| formula | theory | result |
|---|---|---|
| Ni Σ5(310) GB with Zr | VASP (PBEsol) | mean solute segregation energy -1.99 eV per solute; strengthening/embrittling energy (positive if embrittling) -0.900 eV per solute; E_seg (weakest-bound solute) -1.99 eV |
| Fe Σ5(210) GB with Sn | VASP (PBEsol) | mean solute segregation energy -0.845 eV per solute; E_seg (weakest-bound solute) -0.845 eV; eGB 1.32 Å |
| Fe Σ5(310) with B and Ti | Our DFT code (PBE) | mean solute segregation energy -1.57 eV per solute; strengthening/embrittling energy (positive if embrittling) -0.704 eV per solute; eGB 0.946 Å |
| Cu Σ5(310) GB with Ta | VASP (PBEsol) | mean solute segregation energy -1.22 eV per solute; strengthening/embrittling energy (positive if embrittling) -1.01 eV per solute; E_seg (weakest-bound solute) -1.22 eV; eGB 0.964 Å |
| V Σ5(210) GB with C | Our DFT code (PBE) | mean solute segregation energy -1.42 eV per solute; strengthening/embrittling energy (positive if embrittling) -0.987 eV per solute; E_seg (weakest-bound solute) -1.42 eV; eGB 0.279 Å |
| Ir Σ5(310) GB with Sc | Our DFT code (PBE) | mean solute segregation energy -1.42 eV per solute; strengthening/embrittling energy (positive if embrittling) -0.360 eV per solute; E_seg (weakest-bound solute) -1.42 eV; eGB 1.06 Å |
| Cu Σ5(210) GB with Zr | DFT (PBE) | mean solute segregation energy -1.43 eV per solute; strengthening/embrittling energy (positive if embrittling) -0.869 eV per solute; E_seg (weakest-bound solute) -1.43 eV; eGB 0.904 Å |
| Σ5(310) symmetric tilt grain boundary of V with segregated C and N | Our DFT code (PBE) | mean solute segregation energy -1.14 eV per solute; strengthening/embrittling energy (positive if embrittling) -0.685 eV per solute; eGB 0.292 Å |